First-principles data

r2SCAN gives Ba2MgPtAu (P4/nmm) a bandwidth of hyperbolic dispersion of 0.00 eV and a mean ε2 over 800–2500 nm (interband only, no Drude term) of 19. r2SCAN gives Ca3 Ga1 Zn2 (#123) a g(EF) of 0.48 per eV per atom. r2SCAN predicts that Ag3 Mg1 Pd6 (#11) has a formation enthalpy of -0.21 eV atom⁻¹. r2SCAN+rVV10 gives H3 O7 U1 V1 (#14) a bulk-to-shear modulus ratio of 1.95, a longitudinal sound velocity of 3.97 km s⁻¹, a transverse acoustic velocity of 2.19 km s⁻¹, an average sound velocity of 2.44 km s⁻¹, a TD of 323 K and a minimal lattice thermal conductivity (k_min) of 0.92 W/mK. r2SCAN gives ZrTiCo (Imma) a ⟨q_Bader⟩(Zr) of 1.06 e, a ⟨q_Bader⟩(Ti) of 0.67 e and a ⟨q_Bader⟩(Co) of -1.74 e. r2SCAN+rVV10 predicts that Cs2NaTlBi2 (Ibam) has an effective electron mass in the c direction of 0.47 m0, an electron m* (∥ a) of 0.48 m0 and an electron effective mass me* along the b direction of 4.8 m0. r2SCAN+rVV10 gives Cu1 Se2 Te1 Y4 (#10) a ⟨q_Bader⟩(Y) of 1.67 e, a ⟨q_Bader⟩(Cu) of -1.98 e, a ⟨q_Bader⟩(Te) of -1.55 e and a ⟨q_Bader⟩(Se) of -1.57 e. r2SCAN predicts that Ag2 Au6 Pt1 (#12) has a Pt 5d electron count per atom (filled states) of 9.3, a centroid of the occupied Pt 5d PDOS (EF = 0) of -2.34 eV, an Ag 4d electron count per atom (filled states) of 9.8, a centroid of the occupied Ag 4d PDOS (EF = 0) of -4.57 eV, an Au 5d electron count per atom (filled states) of 9.8 and a centroid of the occupied Au 5d PDOS (EF = 0) of -4.26 eV.